Calculated properties

HSE06 gives silicon dioxide (SiO2) (P1, triclinic) (-1% [100] uniaxial strain) a largest Si–ligand distance in the first coordination shell of 1.634 angstrom and an average strain perpendicular to the loading direction of 0.195 %.

r2SCAN predicts that NiSi2P3 (Imm2, orthorhombic) (-3% [001] uniaxial strain) has a largest Si–ligand distance in the first coordination shell of 2.264 angstrom and an average strain perpendicular to the loading direction of 1.062 %.

r2SCAN predicts that Si3GeC6 (Cm, monoclinic) (-1.2% [100] uniaxial strain) has a largest Si–ligand distance in the first coordination shell of 1.924 angstrom and an average strain perpendicular to the loading direction of 0.136 %.

r2SCAN gives RhLaSi2 (Cmcm, orthorhombic) (+2% [010] uniaxial strain) a largest Si–ligand distance in the first coordination shell of 2.503 angstrom and an average strain perpendicular to the loading direction of -0.656 %.

r2SCAN predicts that Sn6SiGe3 (Imm2, orthorhombic) has a largest Si–ligand distance in the first coordination shell of 2.631 angstrom.

r2SCAN predicts that NiVSi (Pnma, orthorhombic) (-1% (010) biaxial strain) has a largest Si–ligand distance in the first coordination shell of 2.548 angstrom and a lattice strain perpendicular to the (010) planes of 1.234 %.

r2SCAN gives Ti4MoGeSi2 (Imm2) a largest Si–ligand distance in the first coordination shell of 2.901 angstrom.

r2SCAN predicts that orthorhombic barium disilicide (-0.75% (010) biaxial strain) has a largest Si–ligand distance in the first coordination shell of 2.412 angstrom and a lattice strain perpendicular to the (010) planes of 0.501 %.